Calculated properties

r2SCAN on HSE06 geometries run on 2H-aluminium nitride, nitrogen-on-aluminum antisite defect (N(Al)), charge -2, spin 1, about Cs symmetry, nucleus: N with 1 N at 1.33 Å and 3 Al at 1.92 to 1.93 Å, 1.33 Å from the atom with the most spin (remark: in a test radical the isotropic part was over 25% off the all-electron value) finished: isotropic ¹⁴N hyperfine coupling a = 4.88 MHz, axial ¹⁴N hyperfine coupling b (A∥ = a + 2b) = -3.85 MHz
HSE run on beta-trisilicon tetranitride (space group P63/m, No. 176), gold interstitial (Au(i)), charge -2, spin 1/2, about Cs symmetry, nucleus: N with 3 Si at 1.69 to 1.82 Å, 1.82 Å from the atom with the most spin, mean of 2 alike (remark: this charge is never the stable one) finished: isotropic ¹⁴N hyperfine coupling a = 25.9 MHz, axial ¹⁴N hyperfine coupling b (A∥ = a + 2b) = 1.78 MHz, quadrupole coupling eQVzz/h of ¹⁴N = -2.14 MHz, field-gradient asymmetry η = 0.08, net spin on the atom (in its Voronoi cell) = 0.048 electrons, net s spin on the atom (in its PAW sphere) = 0.008 electrons
DD-PBE0 on HSE06 geometries run on disilicon dinitride oxide (space group Cmc21, No. 36), vacancy on the oxygen sublattice (V(O)), charge +1, spin 1/2, about Cs symmetry, nucleus: N with 3 Si at 1.69 to 1.75 Å, 1.69 Å from the atom with the most spin, mean of 2 alike, the lower in isotropic coupling's size of 2 such (remark: this charge is never the stable one) finished: isotropic ¹⁴N hyperfine coupling a = 13.1 MHz, axial ¹⁴N hyperfine coupling b (A∥ = a + 2b) = 2.82 MHz, quadrupole coupling eQVzz/h of ¹⁴N = -2.04 MHz, net spin on the atom (in its Voronoi cell) = 0.053 electrons
DD-PBE0 on HSE06 geometries run on wurtzite gallium mononitride (space group P63mc, No. 186), boron dopant on a gallium site (B(Ga)), charge +1, spin 1/2, about C3v symmetry, nucleus: N with 3 Ga at 1.93 Å, with the most spin finished: isotropic ¹⁴N hyperfine coupling a = 28.6 MHz, axial ¹⁴N hyperfine coupling b (A∥ = a + 2b) = 36.6 MHz, quadrupole coupling eQVzz/h of ¹⁴N = 4.36 MHz, net spin on the atom (in its Voronoi cell) = 0.790 electrons
PBEsol on HSE06 geometries run on BN (space group F-43m), interstitial N, charge +1, spin 1, about D2d symmetry, nucleus: N with 1 N at 1.24 Å and 2 B at 1.49 Å, part of the defect and with the most spin, mean of 2 alike finished: isotropic ¹⁴N hyperfine coupling a = 6.68 MHz, axial ¹⁴N hyperfine coupling b (A∥ = a + 2b) = 16.3 MHz, quadrupole coupling eQVzz/h of ¹⁴N = -1.01 MHz, net spin on the atom (in its Voronoi cell) = 0.674 electrons
HSE run on monoclinic HfO2 (space group P21/c), C on O's site next to N on O's site, charge 0, spin 1/2, on the O site with 4 Hf at a mean 2.20 Å and the O site with 3 Hf at a mean 2.08 Å, about C1 symmetry, nucleus: N with 1 C at 1.46 Å and 4 Hf at 2.09 to 2.55 Å, part of the defect, 1.46 Å from the atom with the most spin (remark: this charge is never the stable one) finished: isotropic ¹⁴N hyperfine coupling a = 3.10 MHz, axial ¹⁴N hyperfine coupling b (A∥ = a + 2b) = 7.69 MHz, quadrupole coupling eQVzz/h of ¹⁴N = 2.67 MHz, field-gradient asymmetry η = 0.61, net spin on the atom (in its Voronoi cell) = 0.156 electrons, net s spin on the atom (in its PAW sphere) = 0.003 electrons